{"formula": "Ag2 F7 N1 O1", "sg": "#4", "xc": "r²SCAN+rVV10", "modulus of rigidity (G) [GPa]": 11, "modulus of elasticity [GPa]": 30}
{"formula": "Dy1 Re2", "sg": "#194", "xc": "r2SCAN", "E_f [eV per atom]": -0.3}
{"formula": "Ga1 Ge1 Li1 Se4", "sg": "#82", "case": "wavelength: 2090", "xc": "at 2090 nm, r²SCAN carried to HSE06's gap by Miller's rule", "largest effective NLO coefficient among phase-matching directions at 2090 nm [pm/V]": 32.25, "phase-matched second-harmonic figure of merit d_eff²/n³ at a fundamental wavelength of 2090 nm [pm²/V²]": 73.39, "Kurtz–Perry effective NLO coefficient dKP at a fundamental wavelength of 2090 nm [pm/V]": 29.76, "largest second-harmonic d coefficient for all-parallel polarisations at a fundamental wavelength of 2090 nm [pm/V]": 40.66}
{"formula": "3R-Ta2CS2", "sg": "R-3m", "xc": "r²SCAN, from the optical spectrum", "free-carrier plasma frequency ωp [eV]": 4.24}
{"formula": "B2 Mg1 N2", "sg": "#166", "xc": "r2SCAN", "atomic volume [Å3/atom]": 7}
{"formula": "Cd1 Hg2 S3", "sg": "#5", "case": "carriers: holes, per-atom: 0.1", "xc": "PBEsol", "Tc at a hole doping level of 0.1 per atom [K]": 1.5, "anisotropic Tc at a doping of 0.1 holes per atom [K]": 1.7, "λ at 0.1 holes/atom": 0.73, "ħω_log at a doping level of 0.1 holes per atom [meV]": 3.9}
{"formula": "(100)-oriented Ba3 Ge1 O1 surface", "sg": "#221", "xc": "r²SCAN+rVV10", "γ_surf [J/m²]": 0.7}
{"formula": "Ni2SbTe2", "sg": "P63/mmc", "xc": "r2SCAN", "⟨ε2^inter⟩ (λ = 800–2500 nm)": 29.4, "average 700–1350 nm optical absorption per particle volume for a small spherical nanoparticle in water [μm² per μm³]": 4.9, "average 400–700 nm optical absorption per particle volume for a small spherical nanoparticle in water [μm² per μm³]": 15.5}